Formula; Space group; System; Method; Electronic DOS in a window of about ±0.4 eV centered on the Fermi energy [states/eV per atom]
monoclinic CuInPd4; C2/m, No. 12; neutral point defect Cu_Pd (next to 2 Cu, 3 In and 7 Pd), supercell of 36 atoms; DFT-PBEsol; 0.524